## cubic Sr2AlGeO6 (space group Fm-3m)
DFT-PBEsol results
mass per unit volume: 5.62 g/cc
E_compound − E_competing phases: 62 meV per atom
N(E_F): 0.42 per eV per atom

## InBi2 (space group P-3m1)
r2SCAN+rVV10 results
mass per unit volume: 9.37 g/cc
E_compound − E_competing phases: 69 meV per atom
cohesive energy (E_coh): 2.52 eV/atom
N(E_F): 0.50 per eV per atom

## Co4Rh2O9 (space group P-3c1)
DFT-r2SCAN results
mass per unit volume: 7.10 g/cc
E_compound − E_competing phases: 45 meV per atom
cohesive energy (E_coh): 4.85 eV/atom

## tetragonal La2ThO (space group P4/nmm)
r2SCAN+rVV10 results
mass per unit volume: 8.61 g/cc
E_compound − E_competing phases: 83 meV per atom
cohesive energy (E_coh): 5.93 eV/atom
N(E_F): 0.76 per eV per atom

## rhombohedral ZrBe4C3 (space group R-3m)
DFT-r2SCAN results
mass per unit volume: 4.02 g/cc
E_compound − E_competing phases: 60 meV per atom
cohesive energy (E_coh): 5.87 eV/atom
N(E_F): 0.06 per eV per atom

## cubic Cu3AuO2 (space group I4132)
r2SCAN+U results
mass per unit volume: 8.24 g/cc
E_compound − E_competing phases: 121 meV per atom

## tetragonal AgMn2InSe4 (space group I-4)
r2SCAN+rVV10 results
mass per unit volume: 5.19 g/cc
E_compound − E_competing phases: 16 meV per atom
cohesive energy (E_coh): 3.64 eV/atom

## cubic Mg4TlPb3 (space group Im-3m)
DFT-r2SCAN results
mass per unit volume: 7.59 g/cc
E_compound − E_competing phases: 79 meV per atom
cohesive energy (E_coh): 2.23 eV/atom
N(E_F): 0.35 per eV per atom